Formula & Symmetry & Case & Method & Remark & Result \\
\hline
amorphous 4:2:3 indium-gallium-zinc oxide & - & O atom (bonded to 3 In and 1 Zn; 3.27 Å from the defect) at an O vacancy with one H 3.4 Å away (charge -1; as H on metal; the missing O was bonded to 1 In, 1 Ga and 2 Zn; the metals nearest to the vacant site are In at 1.4 Å, In at 2.1 Å, In at 2.1 Å, Zn at 3.0 Å and Ga at 3.4 Å) & DFT (r2SCAN) & not checked against measurements; a learned potential made the glass; metals trap two of the electrons, and in HSE06 such forms are almost never as stable as charge +1; without the cell's charged background, about 0.2 eV higher per unit of positive charge; with the core hole its sign may differ & initial-state O 1s binding-energy shift (relative to its element's mean in the defect-free film) 0.06 eV; initial-state O 1s binding-energy shift (relative to the same atom without the defect) -0.26 eV \\
SiO2(101) (α-cristobalite, single SiOH: 4.9 nm⁻²) & - & I atom (in I2Sb; bonded to Sb; one of 2 alike) of the adsorbed product of the step O-H* + SbI3 → O-SbI2* + HI, coverage 0.61 per nm² & r2SCAN ΔSCF on r2SCAN+rVV10 geometries & its lab check passed, but had no case like this; the product may have lower forms; less sure, as electrons probably drifted into a level that the hole pulls down & core-level I 3d5/2 binding energy (from the vacuum level of the adsorbate-free surface, calibrated to one measured line) 625.42 eV \\
HfN & Fm-3m, no. 225 & freestanding 1.69-nm-thick (111)-oriented thin film, 13 atomic layers, both faces Hf-terminated, 300 K, current along [10-1] & DFT (r2SCAN) & not checked against measurements; magnetic here, unlike the bulk, perhaps spuriously; functionals differ widely on its moments & ballistic conductance per width (Fermi level shifted by -0.2 eV) 12.7 G₀/nm; ballistic conductance per width (Fermi level shifted by -0.1 eV) 12.3 G₀/nm; ballistic conductance per width (Fermi level shifted by +0.1 eV) 14.5 G₀/nm; ballistic conductance per width (Fermi level shifted by +0.2 eV) 15.1 G₀/nm \\
amorphous GaZnO_x (Ga/Zn = 1/1) & - & O atom (of a hydroxyl; neighbours Zn at 2.05 Å (which has 4 O), Ga at 2.08 Å (5 O), Zn at 2.15 Å (4 O); H at 0.978 Å; 0.98 Å from the defect) at interstitial H (charge +1; as a hydroxyl; nearest metals Zn at 2.4 Å, Ga at 2.4 Å, Zn at 2.4 Å, Ga at 2.6 Å and Zn at 3.0 Å) & LAK ΔSCF on r2SCAN geometries & a learned potential made the glass; without the cell's charged background, about 0.2 eV higher per unit of positive charge & core-level O 1s binding-energy shift (relative to its element's mean in the defect-free film) 1.69 eV \\